{"formula": "Pt2Pd7", "sg": "P-31m", "xc": "HSE", "density of states within about 0.2 eV of the Fermi level [states/eV per atom]": 1.355}